First-principles data

When monoclinic ordered Al0.5Ga1.5O3 (space group #8) is calculated with GGA-PBEsol, the ΔH_mix relative to Al2O3 (C2/m) and Ga2O3 (C2/m) is -3.945 meV atom⁻¹. We ran revPBE+D3 on β-GaAlO3 and found that its ΔH_mix relative to Al2O3 (C2/m) and Ga2O3 (C2/m) is -14.82 meV atom⁻¹.